First-principles data

orthorhombic TiNbW2N4 in Amm2, orthorhombic, neutral W vacancy (site 1 of 2), simulation box of 24 atoms
functional: DFT-HSE06
density of states within about 0.4 eV of the Fermi level: 0.164 states/eV per atom

TiNi2Al5, slab cut parallel to the (100) plane, ~8 Å thick, indexed on the ordered crystal's axes, outermost Al replaced by Pt
functional: DFT-PBEsol
calculated band gap: 0.00 eV